triclinic Cu5Sc5O13 (P1, no. 1), neutral Cu vacancy, 1a site (0.75, 0.02, 0.44), Cu-rich conditions by DFT-r2SCAN -> formation enthalpy 1.65 eV
monoclinic gallium(III) oxide, Ge–Zn defect pair (Ge_Ga–Zn_Ga) by DFT-HSE06 -> complex binding energy for Fermi level at the host's own trapped hole's level (positive means attraction) -0.14 eV, complex binding energy for Fermi level in the middle of the gap (positive means attraction) 0.51 eV, complex binding energy for Fermi level at the conduction band minimum (positive means attraction) 0.51 eV, complex binding energy for neutral pair from neutral constituents (positive means attraction) 3.72 eV